Computed values

triclinic Al9 Nb1 Ti2 [P-1], neutral v_Al center (site 2 of 4), 24-atom cell | vdW-DF2 | electronic DOS in a window of about ±0.4 eV centered on the Fermi energy: 0.541 states/eV per atom
Cd1 Te1(110) slab, 4.6 Å film | PBEsol | surface energy per unit area: 0.24 J/m2
PtCu3 [Pm-3m], (111) surface, 4.3 Å film | WC | WF: 5.09 eV
orthorhombic Ge5 Si1(010) slab [Imm2], 12.1 Å film, hydrogen-capped | PET-MAD-S 1.6 (machine-learned potential) | E_surf with the bulk solid and H2 molecules as reference states: 0.438 J/m2
cubic Hf3 In1 N4 [Pm-3m], neutral Hf_In center, 32-atom cell, from the pure elements | PET-OMat-S (machine-learned potential) | formation enthalpy: -4.94 eV
tetragonal Ge1 Pb2 [I-4m2], neutral v_Pb center (next to 4 Ge), 30-atom cell, Pb-rich | PET-OMat-S (machine-learned potential) | formation enthalpy: 0.62 eV
monoclinic Ge1 Pd1 Pt1 Si1 [P21/m] | PET-MAD-S 1.6 (machine-learned potential) (remark: without LO-TO splitting) | highest optical phonon frequency at Γ: 350 cm-1
Hg1 Se1, (110) slab, about 9 Å thick, with Te for the outermost Se | HSE06 | EA: 4.04 eV